At the r²SCAN+rVV10 level, Ra4Ba2Au3As3 (#164) shows an energy of formation of -1.1 eV per atom.
At the r²SCAN level, VMn3B4 (#6) shows an energy of formation of -0.5 eV per atom.
According to r²SCAN, ThO (#225) has an energy of formation of -2.8 eV per atom.
At the r²SCAN level, W2Co3Ni3 (#194) shows an energy of formation of 0.1 eV per atom.
At the r²SCAN+U level, AgMnO2 (I-42d) shows an energy of formation of -1.1 eV per atom.
At the r²SCAN level, Cu3FeO4 (#72) shows an energy of formation of -0.9 eV per atom.
According to r²SCAN, HgV2O6 (#5) has an energy of formation of -2.0 eV per atom.
According to GGA-PBE, ScPd2Ag (#225) has an energy of formation of -0.6 eV per atom.
At the r²SCAN level, LiPrSn (#186) shows an energy of formation of -0.8 eV per atom.
At the r²SCAN level, CoAs (#194) shows an energy of formation of -0.2 eV per atom. Measurements on CoAs (Pnma) find a formation enthalpy of -56.9 kJ/mol.
According to r²SCAN+rVV10, KRhI4 (#13) has an energy of formation of -0.7 eV per atom.
According to r²SCAN+U, MnF4 (#113) has an energy of formation of -2.4 eV per atom. In the lab, MnF4 (phase not stated) shows a formation enthalpy of -1108 kJ/mol (298 K).
At the r²SCAN level, SmIrIn5 (P4/mmm) shows an energy of formation of -0.5 eV per atom.
According to r²SCAN, I-Cu2WS4 (#121) has an energy of formation of -0.5 eV per atom.
At the GGA-PBE level, Gd2Zn6Ge3 (#189) shows an energy of formation of -0.4 eV per atom.
At the r²SCAN level, Nb3Rh (#65) shows an energy of formation of -0.2 eV per atom.